formula	space group	case	functional	remark	result
ordered Hf0.5Zr0.5O2	Pc, No. 7	O(i)–H(i), polar orthorhombic phase, Hf and Zr in alternate (001) planes, charge -3, atom: Hf with 8 O at 2.07 to 2.35 Å, 2.1 Å from the defect	r2SCAN ΔSCF	such values missed their lab check, which had only other elements; the frozen core may make Hf's shifts 10 to 20% too large	ΔEB(Hf 4f) relative to the perfect crystal -0.74 eV; Hf 4f initial-state CLS vs. defect-free bulk -0.69 eV; final-state contribution to the Hf 4f core-level shift relative to the perfect crystal -0.05 eV
indium at the coincidence-lattice interface of copper (111) with the nitrogen-terminated (0001) face of WC-type TaN	-	Γ = 1/0.66 atoms/nm², 4:3 interface supercell, twisted by 30°, TaN lattice strained -0.6% and -0.6%	PBEsol	the same calculation in r2SCAN missed its lab check; an idealized interface, with no sites tried inside the TaN; the fracture surfaces are metastable	effect of solute on work of separation, per solute atom, Rice-Wang (positive = cohesion-enhancing, negative = embrittling), TaN-side fracture surface carrying the solute -1.29 eV
Hf0.5Zr0.5O2 in the polar orthorhombic Pca2_1 structure with Al replacing 6.25% and Ce replacing 3.12% of the cations, charge-balanced by vacancies on 1.56% of the O sites	-	unstressed, a single quasi-random Zr15Hf14Al2CeO63 supercell, uniform P reversal in which polar and spacer layers trade places	r2SCAN+rVV10	-	mean anion shift relative to the cation sublattice 0.504 Å; path-averaged Z* per anion -1.96 e
gas-phase dissociative ionization e⁻ + BF3(OMe2) → BF2(OMe2) + F⁺ + 2 e⁻	-	-	ωB97M-V//ωB97X-D3(BJ)	not checked against measurements	thermochemical threshold at 0 K 24.92 eV